DFT results

At the PET-OMat-S (machine-learned potential) level, L21 NbCo2Al (uniaxial [001] strain of -1.5%) shows a strain energy of 2.158 meV/atom and a uniaxial stress σ (positive in tension) of -3.481 GPa.
At the PBEsol level, tetragonal Hf3Sb4 [No. 139] shows a DOS near EF (about ±0.2 eV) of 0.523 states/eV per atom.